Calculated properties

According to binary-encounter-Bethe (BEB) theory on Hartree-Fock orbitals with an ωB97M-V threshold, gaseous MgH(OEt) (name: ethoxohydridomagnesium) (remark: not checked against measurements) has a total electron-impact ionization cross section Q$_{ion}$(70 eV) of 10.2 Å², a total electron-impact ionization cross section Q$_{ion}$(100 eV) of 9.92 Å², a total electron-impact ionization cross section Q$_{ion}$(200 eV) of 7.84 Å², a total electron-impact ionization cross section Q$_{ion}$(500 eV) of 4.58 Å² and a total electron-impact ionization cross section Q$_{ion}$(1000 eV) of 2.77 Å².

At the LDA on r2SCAN+rVV10 geometries level, a ferroelectric o-phase (Pca21) ZrO$_2$ (111) layer between two grounded Ru (0001) contacts (6 cation planes thick, hcp Ru strained to fit the film, abrupt single-domain model, polarization counted from cubic fluorite, with 1/2 O removed and 1/2 N added for each outermost cation at its top interface, polarized away from the top interface) (remark: not checked against measurements) shows a top-interface n-type SBH change from its stoichiometric value of -0.06 eV.

At the DFT (PBEsol) level, diffusion of the pair of substitutional Ru and a vacancy on Cu sites in bulk θ-CuAl2 (remark: not checked against measurements; a path might leave an antisite behind) shows a migration barrier E$_m$ of 1.96 eV.

At the DFT (PBEsol) level, the band of the symmetric Mo-C stretch of C bonded to three Mo, O and W (mixed with the skeletal bend at C bonded to three Mo, O and W; the higher in wavenumber of 2 such; one mode per cell) at the reacting site after the step W(CO)6 → W(CO)5* + CO* on Mo(110) (clean) (1.1 nm² supercell) (remark: the product may have lower forms) shows a mean bond length ⟨r⟩ of the stretching bonds of 2.228 Å.

According to DFT (r2SCAN), a carbon-for-nitrogen substitution neighboring a nitrogen vacancy in 2H-aluminium nitride (charge +2, Cs symmetry, local vibrational mode: the only one) (remark: may lie within the host's longitudinal optical band) has a wave number within the harmonic approximation of 925 1/cm.

At the rev-vdW-DF2 level, the surface reaction O$_3$_ads → O$_2$_ads + O_ads on Rh(111) with 9.9 × 10¹⁴ cm⁻² of preadsorbed O (1.01 nm² surface supercell) (remark: this method missed its lab check on clean surfaces' barriers; the layer rearranges into a higher form than its reference, and a lower one may exist; the saddle has no imaginary mode on a rigid slab; the search may have missed a lower arrangement of the layer) shows an activation barrier for the back reaction starting from separately adsorbed products of 1.75 eV.

According to DFT (r2SCAN), tetragonal dititanium nitride (P4$_2$/mnm, No. 136) (anti-rutile-type structure, in tension along [100], other stresses relaxed) has a bond distance r_Ti–N (bond with the largest elongation, ε$_{tensile}$ = 12.5%) of 2.236 Å, a bond distance r_Ti–N (bond with the largest elongation, ε$_{tensile}$ = 15%) of 2.284 Å, a bond distance r_Ti–N (bond with the largest elongation, ε$_{tensile}$ = 17.5%) of 2.336 Å, a bond distance r_Ti–N (bond with the largest elongation, ε$_{tensile}$ = 20%) of 2.395 Å, a bond distance r_Ti–N (bond with the largest elongation, ε$_{tensile}$ = 22.5%) of 2.455 Å and a bond distance r_Ti–N (bond with the largest elongation, ε$_{tensile}$ = 25%) of 2.512 Å.

At the r2SCAN molecular dynamics level, the recoil ejection of HF from the surface of α-cristobalite SiO$_2$(101) (4.9 single Si–OH per nm²) modified with HF at 3.7 nm⁻² (kick along the outward normal to the group HF as a whole, which has no covalent bonds to the surface and whose F lies 0.45 Å below the highest atom, 1.63 nm² cell at 0 K, one trajectory after a recoil of 1.359 eV, the departing fragment being the kicked atoms with any ligands that hung on them, less any that have broken away) (remark: may be off, as the trajectory didn't conserve energy well) shows a normal kinetic energy of the departing fragment at 130.3 fs of 0.24 eV, a normal kinetic energy of the departing fragment at 164.8 fs of 0.21 eV, a normal kinetic energy of the departing fragment at 205.3 fs of 0.10 eV and a normal kinetic energy of the departing fragment at 328.3 fs of 0.01 eV.

At the DD-PBE0 on HSE06 geometries level, copper on a lattice site in germanium-I (at the measured lattice, charge -2, spin 1/2, about Cs symmetry, nucleus: Ge with 4 Ge at 2.45 to 2.46 Å, 4.1 Å from the atom with the most spin, mean of 2 alike) (remark: probably depends on the cell's size; sensitive to the k-mesh) shows a spin density integrated over the atom's Voronoi cell of 0.028 electrons.

At the DFT (LDA) level, the PtSSe-on-GaS bilayer, AbbA CaB stacked, with the PtSSe layer ordered S-Pt-Se upward (bottom-up stacking notation, uppercase anions, strained into a commensurate 1×1 cell) (remark: not checked against measurements) shows a ΔE$_{stack}$ (reference: AbbA BcA) of 7.06 meV per unit cell, an interlayer distance between facing atomic planes of 2.836 Å, a potential step (top vacuum minus bottom vacuum) of 547.4 mV, an interlayer shear phonon frequency with the layers treated as rigid of 18.3 1/cm and an interlayer breathing mode frequency in the rigid-layer approximation of 30.5 1/cm.

At the harmonic transition-state theory on rev-vdW-DF2 level, SiH$_2$Cl$_2$* → SiHCl$_2$* + H* on δ-Ni$_2$Si(100) (b < a < c), Ni-terminated, 13.4 Si nm⁻² precoverage (1.05 nm² surface supercell) (remark: this method missed its lab check on clean surfaces' barriers; the surface itself rearranges) shows a log10 k$_{fwd}$ (s⁻¹) at 200 °C of 6.9, a log10 k$_{fwd}$ (s⁻¹) at 300 °C of 7.8, a log10 k$_{fwd}$ (s⁻¹) at 400 °C of 8.5, a log10 of the reverse reaction rate per site in s⁻¹ at unit coverages and 300 °C of -3.2 and a log10 γ at 300 °C, γ = reaction probability per gas-surface collision of -4.4.

According to r2SCAN on HSE06 geometries, a tungsten-for-indium substitution in monoclinic indium gallium zinc oxide (P2/m, No. 10) (Ga and Zn ordered in rows, charge +2, spin 1/2, on the In site with 6 O at a mean 2.19 Å, about Ci symmetry, nucleus: W with 6 O at 1.92 to 2.04 Å, part of the defect and with the most spin) (remark: sensitive to the k-mesh) has a spin density integrated over the atom's Voronoi cell of 0.737 electrons.

According to DFT (r2SCAN), P at the fcc Cu Σ9 (114)[1$\bar{1}$0] symmetric tilt GB (area per solute atom of 1.08 nm²) (remark: this method missed its lab check) has a solute binding energy at the most stable site relative to a substitutional site in bulk Cu, negative if bound of -0.38 eV.

According to PBE0-D3(BJ) on r2SCAN+rVV10 geometries, one He atom in glassy La$_2$Si$_2$O$_7$ (most favorable site in one cell, center to nearest glass atom 2.72 Å before insertion, shortest contact after insertion 2.74 Å for He–O) (remark: not checked against measurements; a learned potential made the glass) has an energy of solution from the gas phase (negative if energetically favourable) of -0.02 eV.

According to vdW-DF2, SiH2(NHtBu)2 adsorbed on bare Ta(110) (molecular adsorption, coverage 0.81 nm⁻²) (remark: the same calculation in r2SCAN+rVV10 missed its lab check; at best metastable, as a reacted form is lower in r2SCAN+rVV10) has an E$_{slab}$+ads − E$_{slab}$ − E$_{ads}$,free of -1.62 eV.

According to r2SCAN+rVV10, the reaction HI(g) → I(surface) + 1/2 H2(g) on initially bare Nb(110), after adsorbing 3.3 I per nm² (0.92 nm² cell) (remark: this method missed its lab check) has an average ΔE of reaction over the coverage range from zero to the present coverage of -3.20 eV.

At the r2SCAN-D4//ωB97X-D3(BJ) level, the gas-phase dissociative ionization e⁻ + La(NHMe)3 → La(NHMe)2⁺ (rearranged) + NHMe + 2 e⁻ (remark: not checked against measurements) shows a thermodynamic threshold (T = 0 K) of 8.08 eV.

According to r2SCAN+rVV10, an N atom (in C4H13N2Si; bonded to 2 C and Si) of the adsorbed product of the step SiH(NMe2)3 → SiH(NMe2)2* + NMe2* on adsorbate-free wurtzite-type ZnO(10$\bar{1}$0) (surface coverage 0.75 nm⁻²) (remark: the product may have lower forms) has a smallest bonded N–C distance of 1.45 Å, a N-C bond length (max) of 1.46 Å, a length of the N–Si bond of 1.70 Å and a height h above the top non-H atom of the adsorbate-free slab of 2.6 Å.

According to HSE06 + one-dimensional multiphonon theory, a scandium-for-germanium substitution in rutile germanium oxide (P4$_2$/mnm, No. 136) (μ$_{tot}$(q = 0) = 1 μB, μ$_{tot}$(q = -1) = 0 μB) (remark: from an extrapolated curve; near or past the s-wave limit, so it only shows fast capture; such values missed their lab check badly, and real capture can be far faster) has a direct multiphonon hole capture cross-section at 300 K, charge state -1 of 3.4e-14 cm², a direct multiphonon hole capture cross-section at 150 K, charge state -1 of 1.9e-14 cm², a direct multiphonon hole capture cross-section at 450 K, charge state -1 of 5.5e-14 cm², a hole trapping coefficient at 300 K via direct multiphonon emission, trap charge state -1 prior to capture of 3.5e-07 cm³/s and a local Arrhenius activation energy of the cross-section for capturing a hole at charge -1, near 300 K of 0.03 eV.

According to TASK on r2SCAN+rVV10 geometries, 2H-stacked MoTe$_2$ (P63/mmc) in which niobium substitutes for 4.17% of the molybdenum atoms (impurity density 5.4×10²⁰ cm⁻³) (bulk layered material, ordered neutral dopants, lattice constants fixed at pristine r2SCAN+rVV10 values, SOC neglected) (remark: the same calculation in HSE06 missed its lab check) has a calculated energy gap change due to doping, between the band edges of host character of -0.029 eV.

According to DFT (r2SCAN), interstitial H in amorphous In-Sn-Zn oxide (In:Sn:Zn = 1:1:1) (mean over O sites bonded to 2 Sn + 2 Zn) (remark: a learned potential made the glass; not checked against measurements) has a ΔE relative to the O-site average, q = +1 of 0.22 eV.

At the hybrid DFT (HSE06) level, an iridium interstitial defect in hexagonal gallium mononitride (charge +2, spin 1/2, about Cs symmetry, nucleus: Ga with 4 N at 1.90 to 1.92 Å, 3.49 Å from the atom with the most spin) (remark: this charge is never the stable one; the isotropic part lacks core polarization) shows an isotropic hf interaction constant a of ⁶⁹Ga of 1.82 MHz and an anisotropic part (A∥ − a$_{iso}$)/2 of the ⁶⁹Ga hyperfine interaction of 5.82 MHz.

According to r2SCAN+rVV10//rev-vdW-DF2, Ir(hfac)(CO)$_2$* → Ir(CF$_3$C(O)CC(CF$_3$)O)(CO)$_2$* + H* on Ir(211) with 2.2 Si atoms nm⁻² preadsorbed (1.82 nm² cell, hfac: hexafluoroacetylacetonate) (remark: the same calculation in rev-vdW-DF2 missed its lab check on clean surfaces' barriers; it binds differently on the clean surface) has a change in apparent activation energy relative to the clean surface, both measured from the gas phase of -0.14 eV.

According to DFT (r2SCAN), a platinum interstitial defect in ordered Hf$_{0.5}$Zr$_{0.5}$O$_2$ (P$\bar{1}$, No. 2) (ordered alloy) has a Bader charge of the Pt atom in charge state +4 of 1.42 e, a Bader charge of the Pt atom in charge state +2 of 0.74 e, a Bader charge of the Pt atom in charge state 0 of -0.07 e and a Bader charge of the Pt atom in charge state -2 of -0.87 e.

According to ωB97M-V/C-PCM//B3LYP-D4, Si–Ge bond oxidation in SiH$_2$(GeH$_3$)-GeH$_3$ (SiGe cluster model) by aqueous H$_2$O$_2$ (single-step oxidation mechanism, +1 explicit H2O, 1 M etchant) (remark: this method missed its lab check) has a Gibbs free energy of association of the separated reactants into the reactant complex at 25 °C of 39.6 kJ mol⁻¹, a free energy of activation (ΔG‡) measured from the separate reactants for rupture of the Si-Ge and O-O bonds to give new Si-O and Ge-O bonds at 25 °C of 148.2 kJ mol⁻¹ and a ΔG of the product complex vs. separated reactants (25 °C) of -389.7 kJ mol⁻¹.

According to HSE06 at r2SCAN's lattice, sulfur on a lattice site neighboring sulfur on a lattice site in diamond (carbon) (charge -2, Cs symmetry, atom: the defect's S, with 7 C and 1 S as neighbours) has an Einstein frequency along the stiffest axis (all other atoms fixed, 96-site supercell, single k-point) of 795 1/cm.

According to PBEsol on HSE06 geometries, a lanthanum-for-hafnium substitution neighboring a tungsten-for-hafnium substitution in monoclinic hafnium dioxide (charge -2, spin 3/2, about C1 symmetry, nucleus: Hf with 7 O at 2.01 to 2.25 Å, 3.87 Å from the atom with the most spin) has a spin density integrated over the atom's Voronoi cell of 0.045 electrons.

According to PBEsol ΔSCF on r2SCAN+rVV10 geometries, a Ru atom (bonded to 4 C, and to 2 Si and 2 Ti of the surface) of intact adsorbed RuCp2 on clean (001) face of TiSi$_2$ in the C54 structure (surface coverage 0.64 nm⁻²) (remark: its lab check passed, but had no case like this; the thin slab distorts; the surface is metastable, as it has a lower form; partly dissociated, with a bond stretched by over 18%; its calibration, in a metal, may not carry over; a bond of the surface opens; less sure for a transition metal in a compound) has a Ru 3d5/2 binding energy (referenced to the Fermi level, calibrated to one measured line) of 279.20 eV.

According to DD-PBE0 on HSE06 geometries, a nitrogen-for-oxygen substitution neighboring a strontium-for-lanthanum substitution in hexagonal lanthanum(III) oxide (charge +3, spin 1/2, on the O site with 4 La at a mean 2.39 Å, about C1 symmetry, nucleus: N with 2 O at 1.35 Å, 1 Sr at 2.66 Å and 3 La at 2.68 to 3.29 Å, part of the defect and with the most spin) has an isotropic hyperfine parameter A$_{iso}$ of ¹⁴N of 34.4 MHz, a nitrogen-14 anisotropic hyperfine parameter (A∥ − a)/2 of 35.1 MHz, a ¹⁴N NQCC of 4.80 MHz and a spin density integrated over the atom's Voronoi cell of 0.579 electrons.

At the r2SCAN+rVV10 level, the band of the C-H stretch of CH3 bonded to N (the 4th highest in wavenumber of 7 such; 5 modes per cell) at the reacting site after the step Ta(NMe2)5 → Ta(NMe2)4* + NMe2* on Ru(0001) (clean) (1.0 nm² supercell) (remark: not checked against measurements; the product may have lower forms) shows an IR band intensity per simulation cell (electric field along the surface normal) of 67 km/mol.

At the transition-state theory with Eckart tunneling on CCSD(T)//ωB97X-D3(BJ) level, the vapor-phase protolysis SiH$_3$N(CH$_3$)$_2$ + H$_2$O$_2$ -> SiH$_2$(N(CH$_3$)$_2$)(OOH) + H$_2$ (remark: the same calculation in ωB97M-V missed its lab check on rates) shows a base-10 logarithm of the limiting high-pressure rate constant k$_∞$ in cm³ molecule⁻¹ s⁻¹ at 100 °C of -33.4, a base-10 logarithm of the limiting high-pressure rate constant k$_∞$ in cm³ molecule⁻¹ s⁻¹ at 200 °C of -29.4, a base-10 logarithm of the limiting high-pressure rate constant k$_∞$ in cm³ molecule⁻¹ s⁻¹ at 300 °C of -26.8 and a base-10 logarithm of the limiting high-pressure rate constant k$_∞$ in cm³ molecule⁻¹ s⁻¹ at 400 °C of -24.9.

According to rev-vdW-DF2, an ordered monolayer of the thiol C8H18S (R-SH → RS* + H*, R = octyl, H* on a surface anion) on bare (001)-oriented monoclinic ZrO$_2$ surface (3.73 molecules/nm², 1 per cell) has a number of gauche defects in the tails of 0 per cell, a mean count of surface attachment bonds of 2 per molecule and an avg. bond length, adsorbate S to substrate Zr of 2.79 Å.